Computed values

Cd-substituted γ-InSe (R3m, 3.12% Cd on the In site, 5.3×10²⁰ cm⁻³), bulk layered crystal, periodic array of neutral dopants, site beside 3 Se and 1 In (in its layer's lower half, along z), at the undoped r2SCAN+rVV10 lattice, site symmetry 3m, no spin-orbit coupling; TASK on r2SCAN+rVV10 geometries (remark: the same calculation in HSE06 missed its lab check; another form is close in energy, and other methods may prefer it); optical mass for E ∥ c in the rigid-band model of the undoped crystal at matched hole density: 0.273 m_e; conductivity effective mass perpendicular to c for the undoped host with rigid bands at the same hole concentration: 1.32 m_e